Simulation summary

When H2O adsorbed on a full inhibitor layer of methoxytrimethylsilane (bound by SiMe3(OMe) → SiC4H11O* + ½ H2; 2.7 per nm²) on bare W(110) (1.48 nm² cell) is calculated with optB88-vdW//r2SCAN+rVV10 (remark: r2SCAN+rVV10 missed its lab check on layers' densities and losses; some of the layer's molecules broke further as it was packed), the adsorption energy of the intact molecule, negative when bound is -0.35 eV.

When tris(acetylacetonato)iridium adsorbed on a full inhibitor layer of (dimethylamino)trimethylsilane (bound by SiMe3(NMe2) + H* → SiC3H9* + C2H7N; 0.7 per nm²) on methylated amorphous SiO2 (a model of SiOCH), with 2.8 Si-CH3 and 1.4 OH per nm² (1.45 nm² cell) is calculated with ωB97M-V//r2SCAN+rVV10 (remark: not checked against measurements; crowded by its periodic images; one patch of a glass that a learned potential made; the slab may have a lower form), the adsorption energy of the intact molecule, negative when bound is -1.16 eV.

We ran optB88-vdW//r2SCAN+rVV10 on HfCl4 adsorbed on a full inhibitor layer of acetylacetone (enol) (bound by Hacac → C5H7O2* + ½ H2; 2.7 per nm²) on clean (111) surface of copper (slab cell with a surface area of 1.48 nm²) (remark: not checked against measurements; the inhibitors move aside, over an unknown barrier) and found that its adsorption energy of the intact molecule, negative when bound is -1.86 eV.

When (1-ethyl-1,4-cyclohexadiene)(ethylbenzene)ruthenium adsorbed on a full inhibitor layer of ethanol (bound by EtOH → C2H5O* + ½ H2; 5.7 per nm²), less one molecule per cell, on clean (0001) surface of ruthenium (slab cell with a surface area of 1.57 nm²) is calculated with r2SCAN+rVV10 (remark: not checked against measurements; the inhibitors move aside, over an unknown barrier), the adsorption energy of the intact molecule, negative when bound is -0.66 eV.

We ran ωB97M-V//r2SCAN+rVV10 on tricarbonyl(trimethylenemethane)ruthenium adsorbed on a full inhibitor layer of benzoic acid (bound by PhCOOH + NH2* → C7H5O2* + NH3; 4.3 per nm²), less one molecule per cell, on a-Si<sub>3</sub>N<sub>4</sub> slab terminated by NH<sub>2</sub> (4.3 nm⁻²) and NH (4.3 nm⁻²) (slab cell with a surface area of 1.16 nm²) (remark: not checked against measurements; one patch of a glass that a learned potential made; the slab has a lower form) and found that its adsorption energy of the intact molecule, negative when bound is -0.65 eV.

We ran rev-vdW-DF2//r2SCAN+rVV10 on bis(ethylcyclopentadienyl)ruthenium adsorbed on a full inhibitor layer of acetic acid (bound by AcOH + OH* → C2H3O2* + H2O; 6.7 per nm²), less one molecule per cell, on a-HfO<sub>2</sub> (6.7 OH/nm²) (slab cell with a surface area of 1.19 nm²) (remark: not checked against measurements; one patch of a glass that a learned potential made) and found that its adsorption energy of the intact molecule, negative when bound is -0.60 eV.